Calculated properties

Calculations on the C(O)–Nb(Hf) pair in monoclinic hafnium dioxide (charge -1, at a 4-fold site of O, C1 symmetry, local vibrational mode: the only one, mainly a stretch of Nb-C) with r²SCAN (remark: its lab check passed, but had no case like this) yield a harmonic vibrational frequency shift on substituting ¹³C for the defect's ¹²C of -29.4 1/cm.